Calculated properties

Y5AlBi2 (Pnma)
functional: r²SCAN+rVV10
size of the Bi NMR quadrupolar coupling CQ: 115 MHz
frequency of the uppermost Bi NQR line: 18.9 MHz

Ca-La-Sn compound CaLaSn2 (Amm2)
functional: DFT (r2SCAN)
size of the La NMR quadrupolar coupling CQ: 25.4 MHz
frequency of the uppermost La NQR line: 5.37 MHz

bismuth indium chromium oxide (Bi2InCrO6) (P21/c)
functional: r²SCAN+U
size of the In NMR quadrupolar coupling CQ: 49.2 MHz
frequency of the uppermost In NQR line: 7.66 MHz
principal EFG component Vzz at the Cr site: 0.64 ×10²¹ V/m²
EFG asymmetry parameter η at the Cr site: 0.59
size of the Cr NMR quadrupolar coupling CQ: 2.34 MHz
frequency of the uppermost Cr NQR line: 1.23 MHz

calcium silver aluminum germanide (Ca2Ag3AlGe4) (P-4m2)
functional: DFT (r2SCAN)
size of the Al NMR quadrupolar coupling CQ: 3.58 MHz
frequency of the uppermost Al NQR line: 1.08 MHz

orthorhombic antiperovskite Ba3GeO
functional: r²SCAN+rVV10
size of the O NMR quadrupolar coupling CQ: 0.136 MHz
frequency of the uppermost O NQR line: 0.036 MHz

lithium scandium iridium oxide (Li2ScIrO6) (P21/c)
functional: DFT (r2SCAN)
size of the Sc NMR quadrupolar coupling CQ: 9.66 MHz
frequency of the uppermost Sc NQR line: 2.00 MHz

Ba4Bi3 (I-43d)
functional: r²SCAN+rVV10
size of the Bi NMR quadrupolar coupling CQ: 57.7 MHz
frequency of the uppermost Bi NQR line: 9.62 MHz

Ti-Ir-Al compound TiIrAl (P63/mmc)
functional: DFT (r2SCAN)
size of the Al NMR quadrupolar coupling CQ: 8.43 MHz
frequency of the uppermost Al NQR line: 2.53 MHz

ErCoGe (Pnma)
functional: DFT (r2SCAN)
size of the Ge NMR quadrupolar coupling CQ: 19.2 MHz
frequency of the uppermost Ge NQR line: 3.10 MHz

thorium nickel arsenide (ThNiAs) (I41md)
functional: DFT (r2SCAN)
size of the Ni NMR quadrupolar coupling CQ: 13.2 MHz
frequency of the uppermost Ni NQR line: 6.61 MHz
principal EFG component Vzz at the As site: -3.67 ×10²¹ V/m²
EFG asymmetry parameter η at the As site: 0.33
size of the As NMR quadrupolar coupling CQ: 27.6 MHz
frequency of the uppermost As NQR line: 14.0 MHz

radium strontium bismuth iodide (RaSrBiI) (R3m)
functional: r²SCAN+rVV10
size of the I NMR quadrupolar coupling CQ: 97.0 MHz
frequency of the uppermost I NQR line: 29.1 MHz

LaHfSbO6 (P-31c)
functional: DFT (r2SCAN)
size of the Hf NMR quadrupolar coupling CQ: 1263 MHz
frequency of the uppermost Hf NQR line: 271 MHz
principal EFG component Vzz at the Sb site: 1.78 ×10²¹ V/m²
EFG asymmetry parameter η at the Sb site: 0.00
size of the Sb NMR quadrupolar coupling CQ: 23.4 MHz
frequency of the uppermost Sb NQR line: 7.01 MHz

scandium hafnium carbide (ScHfC) (Pmmn)
functional: DFT (r2SCAN)
size of the Hf NMR quadrupolar coupling CQ: 2041 MHz
frequency of the uppermost Hf NQR line: 437 MHz
principal EFG component Vzz at the C site: 0.50 ×10²¹ V/m²
EFG asymmetry parameter η at the C site: 0.73

CsLaGeI6 (P312)
functional: r²SCAN+rVV10
size of the La NMR quadrupolar coupling CQ: 1.58 MHz
frequency of the uppermost La NQR line: 0.338 MHz
principal EFG component Vzz at the Ge site: -1.00 ×10²¹ V/m²
EFG asymmetry parameter η at the Ge site: 0.00
size of the Ge NMR quadrupolar coupling CQ: 4.76 MHz
frequency of the uppermost Ge NQR line: 0.793 MHz

Hf2VAl3 (R-3m)
functional: DFT (r2SCAN)
size of the V NMR quadrupolar coupling CQ: 3.36 MHz
frequency of the uppermost V NQR line: 0.720 MHz
principal EFG component Vzz at the Al site: -2.18 ×10²¹ V/m²
EFG asymmetry parameter η at the Al site: 0.02
size of the Al NMR quadrupolar coupling CQ: 7.73 MHz
frequency of the uppermost Al NQR line: 2.32 MHz

Ag3In(AsO4)2 (C2/m)
functional: DFT (r2SCAN)
size of the As NMR quadrupolar coupling CQ: 17.8 MHz
frequency of the uppermost As NQR line: 9.95 MHz